DFT results

HSE06 hybrid DFT gives Si on Ga's site next to interstitial N in wurtzite GaN (space group P63mc) (charge +1, spin 1/2, about Cs symmetry, nucleus: N with 1 N at 1.35 Å, 1 Si at 1.69 Å and 1 Ga at 1.94 Å, part of the defect, 1.35 Å from the atom with the most spin) a l = 1 component of the spin population in the atom's PAW sphere of 0.101 electrons.

r2SCAN + T-matrix predicts that the point defect Sb_{Ga} in GaInZnO4 (space group R3m, rhombohedral) (ordered structure, neutral charge state) (remark: not checked against measurements; the real, disordered material conducts heat much less well; rough, as an atom is too loosely held to be harmonic) has a first (lowest) phonon-scattering resonance frequency, from phase shifts, whether sharp or broad of 0.93 THz.

r2SCAN+rVV10 on rev-vdW-DF2 geometries predicts that an ordered monolayer of the thiol C6HF5S (R-SH → RS* + H*, R = pentafluorophenyl, H* on a surface anion) on unfunctionalized AlN(10-10) (remark: not checked against measurements; a small difference, which magnifies errors) has a differential reaction energy per molecule from 2.59 to 3.24 molecules/nm² (negative = favorable) of -4.0 eV and a differential reaction energy per molecule from 3.24 to 4.32 molecules/nm² (negative = favorable) of -2.0 eV.

LAK on r2SCAN geometries predicts that an O atom (bonded to 4 In; 3.79 Å from the defect) at interstitial H (charge -1; as a hydroxyl; nearest metals Ga at 2.7 Å, Zn at 2.7 Å, In at 2.8 Å, In at 3.0 Å and In at 3.2 Å) in a-In–Ga–Zn–O with cation ratio In:Ga:Zn = 10:1:1 (remark: such values missed their lab check; a learned potential made the glass; it may ionize in a larger cell; metals trap two of the electrons, and in HSE06 such forms are almost never as stable as charge +1; includes a lasting rearrangement of the glass) has a ¹⁷O quadrupole coupling constant (C_Q) of -2.24 MHz.

LAK on r2SCAN geometries gives an O atom (bonded to 2 In, 1 Ga and 1 Zn; 2.79 Å from the defect) at interstitial H (charge +1; as a hydroxyl; nearest metals Ga at 2.3 Å, Ga at 2.6 Å, In at 2.6 Å, In at 3.0 Å and Ga at 3.0 Å) in a-In–Ga–Zn–O with cation ratio In:Ga:Zn = 2:3:1 (remark: such values missed their lab check; a learned potential made the glass) a ¹⁷O quadrupole coupling constant (C_Q) of 1.61 MHz.

r2SCAN+rVV10//rev-vdW-DF2 predicts that the reaction Al(CH3)3* → Al(CH3)2* + CH3* on Rh(100) (remark: the same calculation in rev-vdW-DF2 missed its lab check; it probably has a faster way to split) has an activation barrier relative to the adsorbed reactant of 0.08 eV and a transition-state energy relative to the gas-phase reactant of -2.78 eV.

r2SCAN meta-GGA gives the point defect Cl_{i} in WN (space group Pm-3m, cubic) (Cl_N plus the kicked-out N atom, p_HCl = p_H2 = 1 bar, competing compounds not considered) (remark: not checked against measurements; the lowest interstitial has a host atom off its site, which may take a high barrier to reach; in the undisturbed crystal it would dissolve less, bind to vacancies much more strongly and perhaps move faster) a log10 of the chlorine solubility (atoms per host atom) at 100 °C of -58.4, a log10 of the chlorine solubility (atoms per host atom) at 400 °C of -34.5 and a log10 of the chlorine solubility (atoms per host atom) at 800 °C of -23.2.

r2SCAN+rVV10 on rev-vdW-DF2 geometries gives an ordered monolayer of the carboxylic acid C5H10O2 (R-COOH → RCOO* + ½ H2, R = butyl) on pristine (0001) facet of Ti (2-molecule cell, 5.39 molecules/nm²) (remark: this kind of calculation missed its lab check; r2SCAN+rVV10's magnetism here may be an artefact; such changes were mostly too negative; a carboxylate has bent over, and binds through its carbon too; without spin, though the layer may be magnetic) a work function shift ΔΦ on coating of -1.69 eV.